{"compound": "a free-standing (001) film of 6 cation layers cut from brookite (Pbca) TiO2", "system": "indexed on a 9.2 × 5.4 × 5.1 Å cell, bare", "method": "PBEsol on r2SCAN+rVV10 geometries", "remark": "not checked against measurements; these methods wrongly put other TiO2 phases below rutile", "energy relative to bulk rutile (P42/mnm) [meV per cation]": 226.2, "E_rel of the parent bulk (ref. bulk rutile, P42/mnm) [meV per cation]": -41.9}